{"compound": "CuPt-ordered Ga0.5Al0.5As", "space_group": "R3m", "system": "gallium-site zinc, 1 out of 7", "method": "r2SCAN+D3(BJ)", "remark": "doubtful: it includes the strain energy of another functional's geometry", "substitutional energy [eV]": 1.02}
{"compound": "In", "space_group": "I4/mmm", "system": "(001) surface, 6.9 Å film", "method": "PBEsol", "remark": "doubtful", "electronic density of states near the Fermi level (within about 0.2 eV) [states/eV per atom]": 0.555}